{"compound": "Rb₂KBiBr₆", "space_group": "No. 14", "method": "HSE", "computed minimum vertical gap between the valence and conduction bands [eV]": 4.48, "computed Eg^SOC [eV]": 3.34, "computed Eg^dir (with SOC) [eV]": 3.41}
{"compound": "AlAm₂TaO₆", "space_group": "No. 87", "method": "HSE", "computed minimum vertical gap between the valence and conduction bands [eV]": 1.31}
{"compound": "InCrSnF₆", "space_group": "No. 156", "method": "r2SCAN+U+rVV10", "computed minimum vertical gap between the valence and conduction bands [eV]": 2.66, "computed Eg^SOC [eV]": 2.64}
{"compound": "IrTaO₄", "space_group": "No. 109", "method": "HSE", "computed minimum vertical gap between the valence and conduction bands [eV]": 2.52, "computed Eg^SOC [eV]": 2.35, "computed Eg^dir (with SOC) [eV]": 2.35}
{"compound": "Tl₂Pa₂Se₅", "space_group": "No. 64", "method": "HSE", "computed minimum vertical gap between the valence and conduction bands [eV]": 1.23}
{"compound": "Sr2YMn2AlO7", "space_group": "Ima2", "method": "HSE", "computed minimum vertical gap between the valence and conduction bands [eV]": 2.63}
{"compound": "tetragonal Mg₂TiO₄", "method": "HSE", "computed minimum vertical gap between the valence and conduction bands [eV]": 5.23, "computed Eg^SOC [eV]": 5.22}
{"compound": "VOF₃", "space_group": "No. 14", "method": "GW (G0W0@r2SCAN)", "computed minimum vertical gap between the valence and conduction bands [eV]": 7.08, "Z_VBM": 0.75, "spectral weight of the quasiparticle peak at the CBM": 0.76}
{"compound": "SrBr₂·6H₂O", "space_group": "No. 150", "method": "HSE", "computed minimum vertical gap between the valence and conduction bands [eV]": 5.47, "computed Eg^SOC [eV]": 5.42}
{"compound": "CsScH2As2O8", "space_group": "P-1", "method": "HSE", "computed minimum vertical gap between the valence and conduction bands [eV]": 6.13, "computed Eg^SOC [eV]": 6.10}
{"compound": "Eu₂Be₂GeO₇", "space_group": "No. 113", "method": "HSE", "computed minimum vertical gap between the valence and conduction bands [eV]": 3.35}
{"compound": "Eu₃Zn₂Sb₃O₁₄", "space_group": "No. 166", "method": "HSE", "computed minimum vertical gap between the valence and conduction bands [eV]": 3.07}